At the one-shot HSE06 on r²SCAN+rVV10 orbitals and geometries level, an isolated slab with 4 metal-atom layers built from bulk ferroelectric Pca21 ZrO2 in the (011) orientation (polar c axis, OH⁻ groups added to the positive face and H⁺ ions to the negative face, 1 of each per 38 Å² surface cell) (remark: this method missed its lab check; sensitive to the arrangement of H; the k-mesh can miss a band edge) shows a bulk-referenced IP on the positive side of the polarization of 7.91 eV and an ionisation energy from the bulk band edge (polarisation's negative face) of 6.86 eV.
At the one-shot HSE06 on r²SCAN+rVV10 orbitals and geometries level, a free-standing HfO2 slab (parent phase: monoclinic P21/c, orientation: (100), cation layers: 6) (adsorbate-free) (remark: not checked against measurements; the k-mesh can miss a band edge) shows a mean IE of the two faces of 8.30 eV, a mean of the top- and bottom-surface EAs of 2.92 eV and a calculated energy gap (counting any surface states) of 5.38 eV.
At the one-shot HSE06 on r²SCAN+rVV10 orbitals and geometries level, a free-standing (010) film of 6 cation layers cut from monoclinic (P21/c) Hf0.5Zr0.5O2 (Hf and Zr in alternate planes, with 2 H2O taken up on each face per 27 Å² cell) (remark: not checked against measurements; sensitive to the arrangement of H; the k-mesh can miss a band edge) shows a mean IE of the two faces of 6.82 eV, a mean of the top- and bottom-surface EAs of 1.23 eV and a calculated energy gap (counting any surface states) of 5.59 eV.